First-principles data

When Cd_Sn (5-fold site) in tetragonal NaSn5 [#113] (10% Cd) is calculated with DFT (PBEsol), the average DOS within approximately ±0.4 eV of the Fermi level is 0.467 states/eV per atom.

We ran DFT (PBEsol) on cubic Pa4S7O [#215] and found that its average DOS within approximately ±0.4 eV of the Fermi level is 1.752 states/eV per atom, its DOS spin polarization near EF is 47.21 %, its highest zone-center phonon frequency of the computed cell is 325.7 cm⁻¹ and its maximum site-projected spin moment is 0.693 Bohr magnetons.

We ran PW91 on tetragonal LiCu3 [#139] and found that its average DOS within approximately ±0.4 eV of the Fermi level is 0.323 states/eV per atom.

When V_Ru^{×} in trigonal HfTiRuN3 [#156] (24-atom cell) is calculated with DFT (PBEsol) (remark: doubtful), the average DOS within approximately ±0.4 eV of the Fermi level is 0.316 states/eV per atom.

When tetragonal Cd2Al5 [#139] is calculated with DFT (r2SCAN), the average DOS within approximately ±0.4 eV of the Fermi level is 0.358 states/eV per atom.

When trigonal WNbSeSTe2 [#156] is calculated with r²SCAN+rVV10+SOC (remark: doubtful: the average over energy may be far from the value at the Fermi level itself, and can even change the other way), the average DOS within approximately ±0.4 eV of the Fermi level is 0.425 states/eV per atom.

We ran LAK on V substituting for W in WGeSi [I4mm] (20% V) and found that its average DOS within approximately ±0.4 eV of the Fermi level is 0.225 states/eV per atom.

We ran RPBE on V_Ta^{×} (11-fold site) in orthorhombic Ta5Si3 [#69] (32-atom cell) and found that its average DOS within approximately ±0.4 eV of the Fermi level is 0.353 states/eV per atom.

We ran DFT (LDA) on Te_Se in trigonal WVS3Se [#156] (1 in 4) and found that its average DOS within approximately ±0.4 eV of the Fermi level is 0.390 states/eV per atom, its DOS spin polarization near EF is -9.49 %, its total spin moment per cell is 2.316 Bohr magnetons and its maximum site-projected spin moment is 0.485 Bohr magnetons.

We ran LAK on orthorhombic Ta2NbN3 [#38] and found that its average DOS within approximately ±0.4 eV of the Fermi level is 0.040 states/eV per atom.

We ran DFT (PBEsol) on hexagonal NbWSe4 [#187] and found that its average DOS within approximately ±0.4 eV of the Fermi level is 0.392 states/eV per atom.

When Cl substituting for S (next to 3 Zr) in ZrWS2Se2 [P3m1] (12.5% Cl) is calculated with GFN1-xTB (tight binding) (remark: doubtful: it relaxed to a cell whose proportions differ from the given one's by over 8%), the average DOS within approximately ±0.4 eV of the Fermi level is 0.395 states/eV per atom.

When K_Ba in orthorhombic BaZn2 [#74] (1 in 8) is calculated with DFT (PBE), the average DOS within approximately ±0.4 eV of the Fermi level is 0.664 states/eV per atom.

When V_Mo^{×} (site 3 of 3) in monoclinic NbMo3As4 [#6] (under -1% of biaxial strain in the (001) plane (on the ordered crystal's own axes), 32-atom cell) is calculated with DFT (PBEsol), the average DOS within approximately ±0.4 eV of the Fermi level is 0.542 states/eV per atom.

We ran DFT (PBEsol) on monoclinic Ta3Nb4VN8 [#8] and found that its average DOS within approximately ±0.4 eV of the Fermi level is 0.125 states/eV per atom.

When Ta_i^{×} in hexagonal ordered Ta0.5Nb0.5WSe4 [#187] (36-atom cell) is calculated with DFT (LDA), the average DOS within approximately ±0.4 eV of the Fermi level is 0.394 states/eV per atom.